Computed values

According to r²SCAN+rVV10, a wurtzite ZnO(0001) thin-film capacitor with its top and bottom Ag(111) electrodes shorted together (8-cation-layer monodomain film, abrupt interfaces, face-centered cubic silver strained to match, polarization pointing from the first layer to the last) (remark: not checked against measurements) has an out-of-plane polar displacement of cations relative to anions in cation layer 7 of 0.62 Å and an out-of-plane polar displacement of cations relative to anions in cation layer 8 of 0.67 Å.
At the r²SCAN+rVV10 level, the short-circuited MoN/wz-ZnO/MoN heterostructure (N-terminated electrodes, all layers (0001)-oriented) (NiAs-structure MoN strained onto a film of 8 cation planes, atomically abrupt contacts, single-domain state, plane numbering follows the polarization direction) (remark: not checked against measurements; an electrode reconstructed) shows an out-of-plane polar displacement of cations relative to anions in cation layer 7 of 0.62 Å and an out-of-plane polar displacement of cations relative to anions in cation layer 8 of 0.68 Å.
According to r²SCAN+rVV10, a wurtzite Al₀.₈₆B₀.₁₄N(0001) thin-film capacitor with its top and bottom Mo(111) electrodes shorted together (8 cation planes thick, ordered alloy with zigzag chains of the rarer cation, bcc Mo strained to fit the film, abrupt single-domain model, planes counted from the interface that the polarization points away from) (remark: not checked against measurements) has an out-of-plane polar displacement of cations relative to anions in cation layer 7 of 0.55 Å and an out-of-plane polar displacement of cations relative to anions in cation layer 8 of 0.59 Å.
According to r²SCAN+rVV10, tetragonal (P4mm) BaTiO₃(001) sandwiched between short-circuited Pt(001) electrodes (thickness 25 cation planes, BaO ends, fcc Pt electrodes strained to the ferroelectric, ideal sharp monodomain model, plane numbering from the tail side of P) (remark: not checked against measurements) has an out-of-plane polar displacement of cations relative to anions in cation layer 7 of 0.14 Å, an out-of-plane polar displacement of cations relative to anions in cation layer 8 of 0.16 Å, an out-of-plane polar displacement of cations relative to anions in cation layer 9 of 0.14 Å, an out-of-plane polar displacement of cations relative to anions in cation layer 10 of 0.15 Å, an out-of-plane polar displacement of cations relative to anions in cation layer 11 of 0.14 Å and an out-of-plane polar displacement of cations relative to anions in cation layer 12 of 0.15 Å.
At the r²SCAN+rVV10 level, a shorted capacitor of wurtzite Al0.67Sc0.33N (0001) between Al(111) electrodes (8 cation planes thick, ordered alloy with zigzag chains of the rarer cation, fcc Al strained to fit the film, abrupt single-domain model, polarized from bottom to top, with one N vacancy in the layer of cation plane 3 from the bottom, one per 55 Å², neutral cell, planes counted from the interface that the polarization points away from) (remark: not checked against measurements; an electrode reconstructed) shows an out-of-plane polar displacement of cations relative to anions in cation layer 7 of 0.52 Å and an out-of-plane polar displacement of cations relative to anions in cation layer 8 of 0.57 Å.
According to r²SCAN+rVV10, a shorted capacitor of wurtzite ZnO (0001) between Mo(110) electrodes (8 cation planes thick, bcc Mo strained to fit the film, single domain, planes counted from the interface that the polarization points away from) (remark: not checked against measurements; an interface reacted) has an out-of-plane polar displacement of cations relative to anions in cation layer 7 of 0.61 Å and an out-of-plane polar displacement of cations relative to anions in cation layer 8 of 0.12 Å.
At the r²SCAN+rVV10 level, a shorted capacitor of wurtzite Ga0.67Sc0.33N (0001) between W(110) electrodes (8 cation planes thick, ordered alloy with zigzag chains of the rarer cation, bcc W strained to fit the film, single domain, planes counted from the interface that the polarization points away from) (remark: not checked against measurements; an interface reacted) shows an out-of-plane polar displacement of cations relative to anions in cation layer 7 of 0.60 Å and an out-of-plane polar displacement of cations relative to anions in cation layer 8 of 0.64 Å.
According to r²SCAN+rVV10, a wurtzite Zn₀.₆₇Mg₀.₃₃O(0001) thin-film capacitor with its top and bottom Mo(110) electrodes shorted together (8 cation planes thick, ordered alloy with zigzag chains of the rarer cation, bcc Mo strained to fit the film, single domain, planes counted from the interface that the polarization points away from) (remark: not checked against measurements; the electrode is strained by up to 5.3%; an interface reacted) has an out-of-plane polar displacement of cations relative to anions in cation layer 7 of 0.61 Å and an out-of-plane polar displacement of cations relative to anions in cation layer 8 of 0.59 Å.